compound & symmetry & case & functional & remark & result \\
\hline
In3AlAs4 & P-43m & Rh-on-Al substitution (RhAl), an ordered alloy & DD-RSH-CAM & - & shortest Rh–As separation, defect charge +2 2.35 Å; magnitude of the Rh displacement from its lattice site for defect charge +2 0.02 Å; shortest Rh–As separation, defect charge 0 2.42 Å; magnitude of the Rh displacement from its lattice site for defect charge 0 0.01 Å; shortest Rh–As separation, defect charge -1 2.46 Å; magnitude of the Rh displacement from its lattice site for defect charge -1 0.01 Å \\
the aqueous cleavage of the Si-O bond of Si(OH)2F-OSiH3 (a cluster model of SiO2) by HF with acetic acid & - & 3 further explicit waters, etchant at 1 mol/L, its parts already together, associative path & ωB97M-V/SMD//B3LYP-D4 & this method missed its lab check & free energy of the pre-reaction complex with respect to the isolated reactants at 25 °C 11.9 kJ/mol \\
Zn segregated to the coincidence interface between Ru(0001) and Ta-terminated TaN(0001) in the WC structure & - & one solute atom per 1.01 nm², matched at 16:13 surface cells, rotated by 13.9°, TaN strained by 2.2% and 2.2% & PBEsol & the same calculation in r2SCAN missed its lab check; an idealized interface, with no sites tried inside the TaN; the conductor would break within itself first & change in ideal work of separation per segregant atom, Rice-Wang thermodynamic model, segregant on the Ru fracture surface (negative if embrittling) -0.71 eV \\
overall reaction Rh(CH2CHCH2)(CO)2 (g) + 3 HCOOH (g) → Rh (s) + 8 CO (g) + 11/2 H2 (g) & - & - & RPBE//rev-vdW-DF2 & this method missed its lab check, putting depositions too far uphill & electronic energy change of the reaction, ΔE 7.62 eV; Gibbs free energy of reaction at 200 °C and 1 bar partial pressure of each gas 0.05 eV; Gibbs free energy of reaction at 300 °C and 1 bar partial pressure of each gas -1.22 eV; Gibbs free energy of reaction at 400 °C and 1 bar partial pressure of each gas -2.50 eV \\
amorphous Zn2SiO4 & - & reaction Si-O + NH3 → Si-NH2 + H-O of one molecule with one Si-O bond, at one 1.63 Å bond picked as typical, with the attacked Si bonded to 4 O, and the leaving O to 1 Si and 2 Zn at angles of 124° and 129° to the bond & r2SCAN on r2SCAN+rVV10 geometries & the same calculation in r2SCAN+rVV10 missed its lab check on reaction energies; a learned potential made the glass; other bonds change too; the search is unsure in glasses with a metal; the attacked bond doesn't fully break; counted from a lower form of the glass & overall reaction energy from the free gas molecule and guest-free glass to the product (negative if downhill) 1.72 eV \\
Be-for-Ta substitution in amorphous Ni50Ta50 & - & mean over sites & r2SCAN & this method missed its lab check; a learned potential made the glass; some hops differ from the host atom's; only 2 sites gave a value; sites were chosen for an easy hop of the host's atom & vacancy-assisted diffusion activation energy measured from the Ta self-diffusion value (difference of migration barriers, less the binding to the vacancy) 0.69 eV \\
reaction Al(CH3CH(CH2)CH3)3* → Al(CH3CH(CH2)CH3)2* + CH3CH(CH2)CH3* on Al-terminated θ-CuAl2(001) precovered with 7.1 Cl per nm² & - & 1.83 nm² cell & harmonic transition-state theory on optB88-vdW//rev-vdW-DF2 & the same calculation in rev-vdW-DF2 missed its lab check on clean surfaces' barriers; the surface itself rearranges; the layer rearranges into a higher form than its reference, and a lower one may exist; any barrier to entering the layer is left out; may be too fast, as any rise to the separated fragments isn't counted & base-10 logarithm of the reaction probability per incident gas molecule at 300 °C, if not blocked by the layer -5.2 \\
alpha-Al2O3 & R-3c & Ga-on-Al substitution adjacent to a H interstitial (Ga_Al–H_i), in its lowest form at each charge & HSE06 & not checked against measurements & ε(+1/-1) − E_VBM at ΔV/V = -1.5% (hydrostatic) 5.365 eV; ε(+1/-1) − E_VBM at ΔV/V = +1.5% (hydrostatic) 5.319 eV; ε(+1/-1) − E_VBM at -2% biaxial (001) strain 5.502 eV; ε(+1/-1) − E_VBM at +2% biaxial (001) strain 4.981 eV; thermodynamic transition level (+1/-1) relative to the valence band maximum, uniaxial stress along [100] giving -1% strain, energetically preferred orientation 5.379 eV; thermodynamic transition level (+1/-1) relative to the valence band maximum, uniaxial stress along [100] giving +1% strain, energetically preferred orientation 5.294 eV \\
near-interface O vacancy in SiO2/Ge(001) & - & 0.7 Å into the amorphous SiO2 from interface 2, at a site bonded to 1 Ge + 1 Si, Fermi level at the VBM of Ge, against O2 molecules & HSE06 & one site in one model; not checked against measurements & ΔH_f (q = +2) 5.99 eV; ΔH_f (q = +1) 5.69 eV; ΔH_f (q = 0) 4.03 eV \\
short-circuited metal-ferroelectric-metal capacitor with (001)-oriented Pca21 Hf0.5Zr0.5O2 and RuAl(110) electrodes & - & 8 cation planes thick, ordered alloy, CsCl-type RuAl strained to fit the film, abrupt single-domain model, polarization counted from cubic fluorite, with 1/2 O removed and 1/2 F added for each outermost cation at its top interface, polarized away from the top interface & TASK on r2SCAN+rVV10 geometries & not checked against measurements & internal electric field along the film normal (positive along the polarization) 1.2 MV/cm \\
amorphous In-Ga-Zn oxide (In:Ga:Zn = 3:1:1) & - & O atom (bonded to 2 In and 1 Zn; 2.84 Å from the defect) at interstitial H (charge -1; as a hydroxyl; nearest metals Zn at 2.5 Å, Ga at 2.7 Å, In at 2.7 Å, Zn at 2.7 Å and In at 2.9 Å) & r2SCAN & such values missed their lab check; a learned potential made the glass; it may ionize in a larger cell; metals trap two of the electrons, and in HSE06 such forms are almost never as stable as charge +1 & oxygen-17 quadrupolar coupling C_Q 4.52 MHz; quadrupolar asymmetry parameter η_Q 0.51 \\
interstitial H near the HfO2/In-terminated InP(001) interface & - & 0.5 Å into the amorphous HfO2 from interface 2, the lower cation-terminated (001) face of InP against HfO2, bonded to 1 H at charge +1, bonded to 1 Hf + 1 In at charge -1 & HSE06 & one site in one model; one charge is only metastable; the defect moves or rebonds away from this site; this method missed its lab check; includes rebonding & mass-weighted distortion ΔQ (+1/-1) 13.0 amu^½ Å \\
oxygen in-diffusion at Ru(10-10) & - & the most weakly bound atom of an adsorbed layer of 10.1 O atoms/nm² (7 per cell), with the others left on the surface, from its most stable site on the surface to that up to 2.15 Å deep & rev-vdW-DF2 & not checked against measurements; a lower route may have been missed; the saddle leads to a state with another adatom moved & effective barrier for the overall process, ZPE not included 2.82 eV; shift in activation energy due to zero-point vibrations 0 eV; prefactor of the rate constant at 300 °C 5.3e+12 s⁻¹ \\
gas-phase silylation Ru(acac)2(CO)2 + SiH2Cl2 → Ru(SiHCl2)(acac)(CO)2 + Hacac & - & Hacac: acetylacetone (enol), acac: acetylacetonate & PBE0-D3(BJ)//ωB97X-D3(BJ) & not checked against measurements; part of the path wasn't followed, so the barrier may be higher & ΔH‡ (298 K, singlet path, vs. separated reactants) 66.6 kJ/mol \\
Si–O scission in Si(OH)F2-OH(aq) by H3PO4 + H3O⁺ & - & 3 further explicit waters, etchant at 1 mol/L, its parts already together, associative path & ωB97M-V/SMD//B3LYP-D4 & this method missed its lab check & electronic energy of the post-reaction complex with respect to the separated reactants -44.0 kJ/mol \\
heavily doped AlAs (F-43m) with 1.56% substitution of As by S ([S] = 3.4×10²⁰ cm⁻³) & - & periodic array of neutral dopants, at the undoped r2SCAN lattice, no spin-orbit coupling & HSE06 on r2SCAN geometries & this method missed its lab check & calculated E_g(charged) − E_g(neutral) for the undoped host with as many extra electrons in jellium -0.023 eV; electron optical mass in the jellium-doped pure host at equal carrier density 0.362 m0; unscreened plasma frequency of the undoped host with the same number of electrons in a jellium background 1.14 eV \\